Simulation summary

DFT-PBEsol run on Hf2GaSi3 in No. 166 finished: D(E) averaged from about 0.2 eV below to about 0.2 eV above E_F = 0.483 states/eV per atom, isotropic shear modulus μ (Hill approximation) = 22.44 GPa, Young's modulus E in the Hill approximation = 63.75 GPa, elastic modulus C11 = 158.0 GPa, elastic modulus C12 = 119.3 GPa, elastic modulus C13 = 117.4 GPa